DFT results

| Compound | Space group | Method | Result |
|---|---|---|---|
| dibarium pyrophosphate | P1 | r2SCAN | energy offset between the first and second valence bands 0.06 eV |
| CaAgF$_{6}$ | C2/m | r2SCAN | calculated energy band gap 0.63 eV |